Task: estimate the HSE06@PBE result for Li₂SrNb₂O₇ (I4/mmm, tetragonal) (uniaxial [001] strain of +1%).
Answer: calculated minimum direct band gap 3.945 eV